First-principles data

| Crystal | Space group | Functional | Result |
|---|---|---|---|
| CdAcPO | P4/nmm | r2SCAN shifted to the HSE06 gap | real part of the refractive index at 589 nm with the electric field perpendicular to c 3.31; refractive index n in the crystallographic c direction at λ = 589 nm 3.00 |
| ZnCo2La | R-3m | r2SCAN | Co–Zn nearest-neighbor distance 2.43 Å; La–Co nearest-neighbor distance 2.73 Å |
| Cu2RhMg | I-4m2 | r2SCAN | free-carrier plasma frequency 5.35 eV; root-mean-square Fermi velocity 5.97 ×10⁵ m/s; bulk resistivity × electron mean free path 10.6 ×10⁻¹⁶ Ω m²; minimum unscreened plasma frequency 5.14 eV; maximum plasma frequency 5.75 eV; ρλ product along the best axis 9.33 ×10⁻¹⁶ Ω m² |
| Sr2PtCmO6 | P2_1/c | r2SCAN | V/N 14.1 Å^3/atom |
| Hf5Zn | P4/mmm | r2SCAN | n(Hf 5d) per atom summed over filled states 3.1; centre of gravity of the occupied Hf 5d states with respect to the Fermi energy -1.63 eV; n(Zn 3d) per atom summed over filled states 9.9; centre of gravity of the occupied Zn 3d states with respect to the Fermi energy -7.42 eV |
| ScTiGe | P-62m | r2SCAN | n(Sc 3d) per atom summed over filled states 1.9; centre of gravity of the occupied Sc 3d states with respect to the Fermi energy -1.53 eV; n(Ti 3d) per atom summed over filled states 2.9; centre of gravity of the occupied Ti 3d states with respect to the Fermi energy -1.36 eV; n(Ge 4s) per atom summed over filled states 1.4; centre of gravity of the occupied Ge 4s states with respect to the Fermi energy -8.83 eV |
| Ga4Au4Ag3 | P-1 | r2SCAN | V/N 17.3 Å^3/atom |
| CsBe2VF8 | R-3 | HSE06 | theoretical direct band gap 3.82 eV |